Relaxed structures from a DFT study of these cases:
- N on O's site with added H near the interface of amorphous HfO2 on amorphous In3GaZn2O8
- N on O's site near the interface of amorphous HfO2 on amorphous In3GaZn2O8

They can include metastable forms and reference structures, such as a clean host or a free molecule. Learned potentials proposed many of the starting structures, and made any amorphous part.

A periodic cell (Ga10HHf40In30NO159Zn20, charge +3, net moment 1 μB), relaxed in r2SCAN:
261
Lattice="11 0 0 0 11 0 0 0 26.6804" pbc="T T T"
O 4.344 5.794 0.345
In 1.707 9.229 0.252
O 5.075 10.922 0.47
Ga 0.81 4.058 0.726
O 3.458 8.263 0.741
In 9.612 1.806 0.926
O 10.472 5.361 0.912
Zn 5.004 1.735 1.062
O 0.413 7.739 1.124
O 7.007 5.327 1.411
Zn 6.903 7.392 1.428
O 7.39 9.639 1.485
O 8.856 7.331 1.649
In 9.593 9.371 1.775
O 0.558 2.59 1.909
O 1.929 5.034 1.949
O 0.671 10.174 1.896
In 1.839 0.917 1.958
Zn 5.716 4.054 2.03
In 4.832 9.478 1.963
In 3.621 6.515 2.123
Zn 7.196 0.395 2.278
In 8.849 5.209 2.333
O 9.225 0.379 2.442
O 3.528 2.094 2.412
O 6.376 2.22 2.443
Ga 0.704 6.405 2.402
O 9.119 3.158 2.785
O 5.37 7.591 2.771
O 3.088 10.377 2.942
Zn 3.003 3.771 3.211
O 4.603 4.961 3.376
O 2.069 7.278 3.358
O 5.724 10.67 3.549
O 10.499 5.828 3.669
In 1.504 9.208 3.686
Zn 4.191 0.836 3.828
Zn 7.625 2.456 3.878
O 10.251 9.062 3.91
In 10.957 3.36 3.972
O 0.652 1.244 4.272
O 7.915 5.557 4.278
In 9.909 0.109 4.463
In 5.792 6.456 4.574
In 9.223 7.331 4.607
O 1.841 3.878 4.729
O 7.949 0.631 4.832
O 7.261 8.002 4.905
In 6.569 9.845 5.267
O 3.483 1.28 5.523
O 7.018 3.053 5.642
O 9.778 3.576 5.708
O 3.862 6.882 5.682
O 1.822 9.351 5.776
Ga 8.092 4.572 5.867
In 2.605 5.234 6.071
In 1.518 1.012 6.194
O 6.317 5.441 6.354
O 10.579 0.002 6.531
O 9.941 7.751 6.53
Ga 3.31 8.433 6.504
O 4.736 9.643 6.452
In 7.634 1.341 6.781
Zn 5.433 3.545 6.78
Ga 4.264 0.378 6.927
Zn 0.216 9.136 6.912
O 7.435 10.276 7.131
O 0.974 5.47 7.32
O 5.606 1.503 7.402
O 3.752 4.185 7.428
In 10.658 3.898 7.636
O 8.774 5.126 7.608
O 0.795 2.146 7.924
Ga 9.223 6.905 7.94
O 2.745 0.301 7.956
Zn 6.236 6.182 8.036
O 8.862 2.151 8.199
O 2.748 8.047 8.24
In 10.307 0.605 8.585
O 6.175 3.818 8.747
O 7.606 7.45 8.679
Zn 1.458 6.633 8.767
O 0.38 9.693 8.875
In 7.063 9.473 8.977
Zn 2.151 1.924 9.317
Zn 5.733 1.865 9.343
O 10.534 7.052 9.313
In 8.111 3.743 9.438
In 4.197 4.454 9.483
In 2.426 9.828 9.486
O 8.973 10.116 9.628
O 5.34 6.321 9.723
O 10.145 4.247 9.835
O 3.979 2.412 9.912
O 6.425 0.21 10.027
O 2.622 5.738 10.115
Ga 10.251 8.825 10.187
O 4.363 9.435 10.258
O 10.218 1.315 10.589
In 3.816 7.447 10.66
O 2.178 0.467 10.775
Ga 9.834 5.912 10.813
O 7.374 2.468 11.02
O 1.943 8.298 11.031
In 8.323 0.579 11.09
O 1.611 3.06 11.085
O 8.004 5.208 11.065
In 6.931 6.944 11.128
O 9.097 7.62 11.25
O 6.801 8.959 11.154
Ga 5.489 10.259 11.468
Zn 0.586 0.31 11.788
H 6.031 1.75 11.788
In 10.658 3.06 11.782
In 3.36 2.001 11.923
O 10.689 9.581 11.91
In 2.01 4.932 11.999
O 3.978 4.145 12.065
O 10.985 5.526 12.17
O 5.425 1.163 12.312
Zn 7.407 3.769 12.422
O 5.059 6.89 12.422
In 1.186 8.339 12.931
In 8.96 8.815 13.016
O 7.924 10.761 12.95
O 10.84 1.339 13.204
N 9.136 3.534 13.221
Ga 4.778 5.243 13.277
O 5.115 9.958 13.39
O 2.162 6.476 13.527
O 2.664 1.05 13.612
O 1.145 3.858 13.839
O 6.295 4.364 13.756
O 7.541 7.606 13.865
Zn 5.715 8.133 13.881
O 10.517 7.63 13.973
O 9.38 4.405 14.204
Hf 6.357 0.439 14.31
Hf 0.143 5.693 14.371
Zn 3.357 10.409 14.384
Hf 1.179 2.02 14.719
O 2.24 8.812 14.698
Zn 9.784 0.702 14.778
O 4.248 5.352 15.048
O 5.25 1.985 15.079
O 8.063 0.365 15.43
Hf 3.083 7.014 15.441
O 0.487 10.944 15.421
Zn 8.204 6.781 15.464
O 4.858 8.051 15.6
O 10.437 2.418 15.7
Hf 5.822 3.951 15.75
O 1.46 5.885 15.982
O 9.881 5.871 16.026
O 5.716 10.71 16.062
O 2.475 2.45 16.219
O 7.509 2.821 16.302
O 3.071 10.783 16.316
O 6.963 5.472 16.364
Hf 9.275 3.885 16.466
Hf 1.35 9.759 16.721
Hf 4.312 1.274 16.833
O 7.647 7.977 16.978
Hf 5.797 8.933 17.184
O 4.69 3.449 17.326
O 2.503 7.857 17.321
Hf 7.818 0.978 17.356
O 10.784 8.269 17.379
O 0.124 4.167 17.619
O 9.496 10.719 17.674
Hf 0.696 6.471 17.8
Hf 1.999 3.352 17.926
O 9.236 2.127 18.247
O 8.635 4.676 18.214
O 5.939 1.292 18.251
Hf 7.079 6.033 18.342
Hf 9.026 8.829 18.32
O 5.297 7.372 18.378
O 4.499 9.889 18.513
O 7.21 10.058 18.456
O 1.29 10.682 18.503
O 3.361 1.913 18.665
O 2.208 5.188 18.773
O 0.884 2.152 19.115
Hf 10.489 0.574 19.257
Hf 5.24 3.018 19.439
O 5.996 4.828 19.352
Hf 3.622 8.139 19.394
Hf 10.057 3.696 19.465
O 10.675 5.871 19.545
O 8.345 7.21 19.465
O 1.481 7.684 19.709
O 10.017 9.482 19.985
Hf 5.896 10.697 20.02
Hf 2.511 0.677 20.093
O 6.838 2.424 20.462
O 4.524 1.035 20.707
O 9.825 1.947 20.707
O 8.71 4.517 20.739
Hf 1.534 5.762 20.708
O 3.623 6.596 20.71
O 2.714 9.693 20.72
O 5.09 9.029 20.889
O 0.642 0.182 21.015
O 0.495 3.983 21.054
O 4.306 3.687 21.154
Hf 9.287 6.362 21.159
Hf 0.701 9.069 21.194
O 7.349 10.651 21.342
O 2.305 1.922 21.717
O 0.112 6.967 21.896
Hf 7.481 3.464 21.971
Hf 0.315 2.127 22.098
O 8.001 7.62 22.071
Hf 4.41 5.476 22.257
O 6.423 5.189 22.386
O 2.267 5.605 22.583
Hf 3.907 9.104 22.58
Hf 8.211 9.528 22.644
Hf 4.155 2.139 22.661
O 1.965 8.537 22.81
O 10.228 9.386 22.781
O 4.188 0.005 23.094
O 8.871 5.401 23.094
O 6.203 2.333 23.231
O 8.922 2.611 23.236
O 4.835 7.361 23.277
O 0.614 0.654 23.725
O 4.067 4.025 23.665
O 0.453 3.237 23.818
Hf 7.244 6.6 23.79
Hf 1.35 6.857 23.853
O 8.633 10.912 24.224
O 7.278 8.659 24.254
Hf 9.735 4.185 24.517
Hf 7.556 1.673 24.64
O 3.237 1.813 24.573
Hf 10.511 10.23 24.686
O 3.712 9.164 24.841
O 6.128 0.195 24.904
O 10.923 5.893 24.92
O 5.742 5.779 24.991
O 2.807 6.277 25.073
Hf 4.118 0.076 25.232
O 0.575 8.48 25.239
Hf 1.186 1.874 25.27
O 8.034 3.487 25.45
O 8.373 6.266 25.513
Hf 3.852 4.346 25.635
Hf 4.491 7.381 25.602
Hf 7.264 9.886 26.075
O 10.854 0.542 26.2
O 10.587 3.099 26.185
O 9.277 9.13 26.223
O 2.162 3.499 26.276
Zn 6.876 4.783 26.251
Hf 10.021 7.09 26.363
O 2.39 0.286 26.509
O 6.049 8.27 26.549
O 7.931 0.94 26.605
O 5.239 3.3 26.663

A periodic cell (Ga10HHf40In30NO159Zn20, charge +4), relaxed in r2SCAN:
261
Lattice="11 0 0 0 11 0 0 0 26.6804" pbc="T T T"
In 1.716 9.233 0.266
O 4.361 5.796 0.359
O 5.088 10.921 0.477
Ga 0.814 4.062 0.729
O 3.466 8.265 0.751
In 9.613 1.811 0.929
O 10.476 5.363 0.916
Zn 5.011 1.735 1.068
O 0.422 7.739 1.133
O 7.009 5.325 1.413
Zn 6.909 7.39 1.437
O 7.398 9.644 1.496
O 8.863 7.333 1.658
In 9.601 9.374 1.781
O 0.562 2.593 1.909
O 0.677 10.173 1.906
In 1.84 0.918 1.974
Zn 5.722 4.056 2.047
O 1.934 5.035 1.954
In 4.838 9.48 1.974
In 3.625 6.516 2.133
Zn 7.201 0.394 2.297
In 8.853 5.209 2.331
O 9.232 0.382 2.441
O 3.533 2.095 2.416
Ga 0.71 6.405 2.411
O 6.374 2.217 2.452
O 9.121 3.157 2.775
O 5.377 7.593 2.778
O 3.096 10.378 2.952
Zn 3.006 3.77 3.213
O 4.603 4.962 3.388
O 2.075 7.271 3.375
O 5.729 10.667 3.563
O 10.502 5.821 3.673
In 1.516 9.205 3.694
Zn 4.204 0.843 3.828
Zn 7.635 2.459 3.874
O 10.262 9.062 3.916
In 10.962 3.361 3.955
O 0.665 1.242 4.261
O 7.912 5.561 4.27
In 9.917 0.111 4.454
In 5.795 6.461 4.576
In 9.226 7.332 4.599
O 1.841 3.869 4.736
O 7.957 0.631 4.827
O 7.269 7.998 4.922
In 6.58 9.842 5.275
O 3.498 1.276 5.529
O 7.011 3.055 5.633
O 9.767 3.566 5.683
O 3.873 6.887 5.697
O 1.84 9.351 5.789
Ga 8.083 4.574 5.851
In 2.612 5.243 6.053
In 1.531 1.013 6.178
O 6.315 5.441 6.353
O 10.594 0 6.516
O 9.946 7.749 6.525
Ga 3.324 8.434 6.524
O 4.756 9.638 6.484
In 7.636 1.347 6.767
Zn 5.423 3.545 6.762
Ga 4.276 0.375 6.933
Zn 0.22 9.131 6.895
O 7.459 10.281 7.134
O 0.983 5.482 7.308
O 5.615 1.505 7.405
O 3.74 4.175 7.418
In 10.674 3.9 7.578
O 8.782 5.126 7.587
O 0.797 2.146 7.91
Ga 9.226 6.906 7.931
O 2.753 0.302 7.961
Zn 6.225 6.189 8.031
O 8.865 2.156 8.187
O 2.77 8.043 8.268
In 10.301 0.596 8.552
O 6.167 3.837 8.731
O 7.613 7.434 8.688
Zn 1.46 6.632 8.765
O 0.376 9.692 8.863
In 7.076 9.462 8.969
Zn 2.188 1.91 9.266
Zn 5.755 1.866 9.336
O 10.537 7.054 9.312
In 8.106 3.773 9.38
In 4.189 4.453 9.465
In 2.407 9.837 9.493
O 8.975 10.11 9.632
O 5.34 6.32 9.729
O 10.142 4.277 9.777
O 3.997 2.406 9.902
O 6.418 0.194 10.028
O 2.619 5.729 10.127
Ga 10.268 8.835 10.191
O 4.319 9.447 10.309
O 10.211 1.297 10.556
In 3.797 7.45 10.634
O 2.139 0.486 10.769
Ga 9.84 5.932 10.801
O 7.364 2.466 10.955
O 1.894 8.28 11.011
In 8.316 0.57 11.081
O 1.656 3.089 11.054
O 8.019 5.184 11.095
In 6.928 6.931 11.146
O 6.792 8.944 11.142
O 9.111 7.622 11.252
Ga 5.492 10.251 11.471
In 10.676 3.095 11.567
Zn 0.558 0.352 11.814
H 6.012 1.733 11.765
In 3.361 1.987 11.898
O 10.674 9.618 11.928
In 2.044 4.931 12.025
O 4.014 4.12 12.082
O 10.945 5.412 12.166
O 5.418 1.165 12.313
Zn 7.303 3.728 12.352
O 5.036 6.885 12.417
In 1.184 8.368 12.925
O 7.908 10.759 12.947
In 8.948 8.812 13.015
N 9.124 3.318 13.086
O 10.762 1.447 13.195
Ga 4.809 5.239 13.278
O 5.102 9.973 13.398
O 2.146 6.492 13.515
O 2.607 1.032 13.57
O 6.367 4.402 13.772
O 7.493 7.597 13.8
O 1.21 3.887 13.867
O 10.516 7.605 13.922
Zn 5.669 8.144 13.863
O 9.428 3.982 14.077
Hf 6.35 0.448 14.314
Hf 0.137 5.68 14.343
Zn 3.343 10.421 14.374
Hf 1.192 2.049 14.701
O 2.234 8.817 14.696
Zn 9.79 0.697 14.803
O 4.22 5.336 15.03
O 5.22 1.985 15.078
O 8.06 0.392 15.43
Zn 8.031 6.753 15.43
Hf 3.063 7.019 15.43
O 0.49 10.955 15.394
O 4.846 8.042 15.602
O 10.447 2.444 15.695
O 9.65 5.695 15.712
Hf 5.771 3.949 15.774
O 1.364 5.987 15.985
O 5.724 10.718 16.072
O 2.465 2.439 16.22
O 7.47 2.826 16.319
O 3.067 10.776 16.305
O 6.844 5.491 16.422
Hf 9.237 3.846 16.533
Hf 1.345 9.771 16.721
Hf 4.303 1.261 16.853
O 7.643 7.983 16.963
Hf 5.79 8.936 17.186
O 4.658 3.444 17.343
O 2.525 7.873 17.329
Hf 7.803 0.966 17.367
O 10.781 8.239 17.376
O 0.13 4.216 17.614
O 9.494 10.726 17.677
Hf 1.994 3.355 17.928
Hf 0.812 6.537 17.907
O 9.229 2.156 18.223
O 8.652 4.734 18.219
O 5.93 1.293 18.263
Hf 9.027 8.822 18.321
Hf 7.056 6.048 18.383
O 5.313 7.391 18.41
O 4.503 9.905 18.515
O 7.211 10.06 18.455
O 1.285 10.697 18.492
O 3.346 1.902 18.67
O 2.25 5.173 18.805
O 0.868 2.172 19.105
Hf 10.487 0.582 19.261
O 5.994 4.819 19.377
Hf 3.659 8.158 19.444
Hf 5.226 3.014 19.466
Hf 10.081 3.722 19.48
O 8.348 7.227 19.48
O 10.705 5.891 19.574
O 1.518 7.678 19.715
O 10.04 9.476 19.972
Hf 5.902 10.714 20.029
Hf 2.51 0.684 20.115
O 6.836 2.415 20.462
O 4.521 1.044 20.716
O 9.825 1.963 20.697
O 8.716 4.529 20.737
O 3.639 6.602 20.747
O 2.71 9.705 20.734
Hf 1.557 5.75 20.76
O 5.087 9.043 20.898
O 0.633 0.188 21.016
O 0.505 3.984 21.068
O 4.302 3.694 21.175
Hf 9.3 6.373 21.18
Hf 0.701 9.077 21.218
O 7.361 10.65 21.339
O 2.298 1.924 21.731
O 0.135 6.973 21.91
Hf 7.492 3.459 21.969
Hf 0.302 2.122 22.12
O 8.008 7.625 22.082
Hf 4.432 5.481 22.296
O 6.441 5.186 22.396
O 2.28 5.604 22.622
Hf 3.911 9.109 22.61
Hf 4.155 2.144 22.681
Hf 8.213 9.534 22.656
O 1.972 8.545 22.825
O 10.234 9.39 22.783
O 4.194 0.012 23.105
O 8.893 5.413 23.096
O 6.212 2.333 23.225
O 8.94 2.614 23.228
O 4.849 7.37 23.291
O 0.612 0.658 23.731
O 4.081 4.023 23.688
O 0.463 3.242 23.825
Hf 7.258 6.604 23.806
Hf 1.36 6.868 23.885
O 8.642 10.918 24.225
O 7.286 8.663 24.265
Hf 9.744 4.191 24.524
Hf 7.562 1.674 24.641
O 3.239 1.813 24.582
Hf 10.513 10.233 24.701
O 6.134 0.2 24.908
O 10.932 5.896 24.934
O 3.722 9.167 24.85
O 5.748 5.783 24.996
O 2.815 6.286 25.098
Hf 4.124 0.08 25.247
Hf 1.193 1.876 25.28
O 0.582 8.486 25.25
O 8.036 3.493 25.438
O 8.383 6.263 25.52
Hf 4.504 7.385 25.619
Hf 3.857 4.351 25.656
Hf 7.267 9.895 26.09
O 10.861 0.543 26.207
O 10.59 3.101 26.187
O 9.28 9.135 26.23
O 2.166 3.5 26.283
Zn 6.874 4.774 26.257
Hf 10.025 7.093 26.376
O 2.397 0.288 26.519
O 7.937 0.947 26.604
O 6.06 8.273 26.561
O 5.246 3.299 26.669

A periodic cell (Ga10HHf40In30NO159Zn20, charge +2), relaxed in r2SCAN:
261
Lattice="11 0 0 0 11 0 0 0 26.6804" pbc="T T T"
In 1.708 9.231 0.246
O 4.344 5.798 0.341
O 5.073 10.931 0.474
Ga 0.815 4.06 0.727
O 3.457 8.266 0.738
In 9.617 1.809 0.927
O 10.476 5.364 0.914
Zn 5.001 1.742 1.067
O 0.414 7.743 1.123
O 7.011 5.332 1.409
Zn 6.905 7.397 1.426
O 7.392 9.641 1.483
O 8.858 7.334 1.649
In 9.593 9.374 1.774
O 0.562 2.593 1.913
O 1.931 5.039 1.947
O 0.671 10.178 1.889
In 1.841 0.92 1.956
Zn 5.717 4.061 2.023
In 4.83 9.482 1.958
In 3.62 6.519 2.118
Zn 7.197 0.402 2.267
In 8.852 5.213 2.336
O 9.226 0.383 2.445
O 3.529 2.098 2.418
O 6.383 2.229 2.436
Ga 0.704 6.408 2.401
O 9.123 3.161 2.785
O 5.368 7.596 2.767
O 3.087 10.381 2.942
Zn 3.006 3.778 3.216
O 4.605 4.966 3.368
O 2.068 7.287 3.35
O 5.721 10.679 3.54
O 10.499 5.836 3.67
In 1.496 9.215 3.682
Zn 4.185 0.835 3.837
Zn 7.626 2.46 3.879
O 10.246 9.067 3.905
In 10.958 3.357 3.982
O 0.652 1.242 4.278
O 7.914 5.562 4.276
In 9.903 0.111 4.472
In 5.785 6.464 4.577
In 9.22 7.336 4.609
O 1.841 3.898 4.727
O 7.944 0.637 4.831
O 7.259 8.012 4.883
In 6.559 9.85 5.26
O 3.483 1.29 5.53
O 7.008 3.056 5.638
O 9.773 3.573 5.709
O 3.846 6.896 5.666
O 1.809 9.372 5.767
Ga 8.083 4.574 5.865
In 2.597 5.245 6.086
In 1.516 0.992 6.202
O 6.306 5.449 6.347
O 4.723 9.657 6.44
O 10.567 0.001 6.536
O 9.938 7.76 6.528
Ga 3.297 8.446 6.496
In 7.618 1.343 6.784
Zn 5.422 3.557 6.787
Ga 4.265 0.393 6.942
Zn 0.215 9.139 6.93
O 7.413 10.279 7.123
O 0.961 5.477 7.323
O 5.598 1.527 7.421
O 3.743 4.204 7.443
In 10.647 3.902 7.65
O 8.766 5.133 7.59
O 0.788 2.145 7.917
Ga 9.214 6.908 7.935
O 2.738 0.292 7.952
Zn 6.24 6.126 8.07
O 8.848 2.15 8.197
O 2.709 8.053 8.214
In 10.302 0.616 8.597
O 6.175 3.875 8.73
O 7.594 7.444 8.66
Zn 1.449 6.628 8.785
O 0.368 9.702 8.884
In 7.045 9.459 8.968
Zn 2.13 1.939 9.329
O 10.521 7.061 9.31
Zn 5.734 1.897 9.374
In 8.107 3.742 9.445
In 4.181 4.46 9.513
In 2.419 9.815 9.487
O 8.956 10.119 9.609
O 5.319 6.328 9.746
O 10.132 4.256 9.817
O 3.966 2.416 9.915
O 6.39 0.198 9.998
O 2.599 5.739 10.137
Ga 10.224 8.825 10.19
O 4.343 9.418 10.269
O 10.183 1.343 10.599
In 3.802 7.436 10.715
O 2.171 0.463 10.754
Ga 9.82 5.914 10.807
In 8.278 0.605 11.041
O 7.292 2.483 10.988
O 7.995 5.227 11.038
O 1.932 8.295 11.045
O 1.584 3.045 11.074
In 6.924 6.953 11.15
O 6.781 8.959 11.127
O 9.086 7.626 11.26
Ga 5.476 10.257 11.465
Zn 0.565 0.289 11.732
H 6 1.76 11.799
In 3.327 1.99 11.938
In 10.655 3.071 11.897
O 10.687 9.565 11.903
O 3.971 4.136 12.047
In 1.991 4.896 12.024
O 10.944 5.473 12.168
O 5.4 1.15 12.305
Zn 7.517 3.813 12.43
O 5.066 6.879 12.444
In 1.167 8.307 12.948
O 7.893 10.772 12.894
In 8.98 8.847 13.04
O 10.906 1.273 13.189
Ga 4.784 5.214 13.268
N 9.096 3.324 13.358
O 5.115 9.931 13.387
O 2.156 6.448 13.518
O 2.696 1.012 13.626
O 6.293 4.329 13.734
O 1.092 3.799 13.817
O 7.555 7.636 13.878
Zn 5.721 8.12 13.905
O 10.501 7.585 13.967
Hf 6.354 0.433 14.289
Zn 9.302 1.577 14.316
O 9.339 4.422 14.31
Hf 0.117 5.605 14.37
Zn 3.364 10.371 14.391
O 2.244 8.777 14.706
Hf 1.123 1.809 14.792
O 4.266 5.341 15.042
O 5.269 1.976 15.083
O 8.094 0.498 15.33
Hf 3.082 6.978 15.44
Zn 8.253 6.787 15.456
O 0.62 10.955 15.498
O 4.855 8.038 15.615
Hf 5.852 3.948 15.735
O 10.437 2.431 15.751
O 1.481 5.818 15.971
O 9.933 5.917 16.108
O 5.813 10.702 16.076
O 2.489 2.401 16.22
O 7.52 2.842 16.334
O 3.175 10.713 16.344
O 7.002 5.472 16.353
Hf 9.28 3.918 16.475
Hf 1.398 9.734 16.745
Hf 4.335 1.272 16.824
O 7.656 7.972 16.981
Hf 5.806 8.926 17.185
Hf 7.849 0.954 17.3
O 4.709 3.454 17.315
O 2.52 7.799 17.331
O 10.807 8.265 17.391
O 0.121 4.156 17.637
Hf 0.661 6.427 17.75
O 9.506 10.703 17.663
Hf 2.007 3.337 17.902
O 5.962 1.286 18.243
O 8.639 4.679 18.245
O 9.229 2.101 18.272
Hf 7.088 6.033 18.334
Hf 9.043 8.823 18.314
O 5.31 7.362 18.385
O 4.518 9.871 18.534
O 7.227 10.046 18.464
O 1.32 10.666 18.528
O 3.38 1.921 18.667
O 2.201 5.174 18.765
O 0.896 2.139 19.105
Hf 10.496 0.565 19.246
Hf 5.259 3.012 19.422
O 6.012 4.823 19.354
Hf 3.63 8.125 19.388
Hf 10.059 3.679 19.468
O 10.682 5.868 19.547
O 8.351 7.207 19.468
O 1.495 7.693 19.737
O 10.025 9.482 19.988
Hf 5.919 10.696 20.012
Hf 2.526 0.672 20.084
O 6.846 2.417 20.469
O 4.539 1.029 20.705
O 9.84 1.931 20.715
Hf 1.539 5.761 20.685
O 3.639 6.58 20.697
O 2.738 9.692 20.732
O 8.732 4.504 20.765
O 5.116 9.027 20.905
O 0.659 0.18 21.015
O 0.506 3.972 21.052
O 4.329 3.681 21.152
Hf 9.295 6.359 21.15
Hf 0.717 9.069 21.188
O 7.362 10.659 21.35
O 2.321 1.921 21.713
O 0.112 6.962 21.903
Hf 7.478 3.462 21.971
Hf 0.334 2.123 22.088
O 8.009 7.619 22.072
Hf 4.415 5.471 22.246
O 6.429 5.193 22.385
O 2.273 5.604 22.569
Hf 3.92 9.109 22.572
Hf 8.22 9.527 22.64
Hf 4.165 2.136 22.651
O 1.974 8.534 22.812
O 10.236 9.387 22.785
O 4.199 0.009 23.098
O 8.875 5.407 23.107
O 6.207 2.335 23.244
O 8.918 2.611 23.242
O 4.836 7.358 23.28
O 0.628 0.65 23.728
O 4.069 4.024 23.66
O 0.455 3.232 23.817
Hf 7.248 6.602 23.786
Hf 1.352 6.852 23.835
O 8.637 10.911 24.228
O 7.282 8.661 24.252
Hf 9.74 4.182 24.512
Hf 7.563 1.675 24.643
O 3.243 1.816 24.573
Hf 10.517 10.231 24.681
O 3.716 9.168 24.844
O 6.134 0.195 24.909
O 10.928 5.892 24.92
O 5.747 5.778 24.991
O 2.81 6.275 25.065
Hf 4.123 0.08 25.231
O 0.578 8.48 25.237
Hf 1.192 1.875 25.269
O 8.045 3.487 25.462
O 8.372 6.277 25.52
Hf 3.856 4.348 25.628
Hf 4.492 7.381 25.593
Hf 7.271 9.884 26.07
O 10.856 0.546 26.198
O 10.595 3.102 26.187
Zn 6.885 4.79 26.249
O 9.283 9.132 26.223
O 2.168 3.501 26.277
Hf 10.026 7.09 26.36
O 2.393 0.289 26.51
O 6.048 8.273 26.547
O 7.936 0.94 26.611
O 5.241 3.303 26.663
